Simulation summary

| compound | symmetry | functional | remark | ΔH_f [eV per atom] |
|---|---|---|---|---|
| AgAuAl2O4 | P-6m2 | SevenNet-l3i5 (machine-learned potential) | - | -1.93 |
| WV2MoSe8 | Cm | r2SCAN+D3(BJ) | doubtful: it includes the strain energy of another functional's geometry | -0.74 |
| Ge3C | Imm2 | TPSS | - | 0.41 |
| Co4InS8 | F-43m | r2SCAN | doubtful: it includes the strain energy of another functional's geometry | -0.48 |
| Sr4RhAg2 | C2/m | MACE-MPA-0 (machine-learned potential) | - | -0.25 |
| CuSnSbSe3 | P2_1/m | PBEsol | - | -0.26 |
| Hf2MoSi2 | P4/mbm | MACE-MPA-0 (machine-learned potential) | - | -0.76 |
| ScCuGe | P-62m | r2SCAN | - | -0.72 |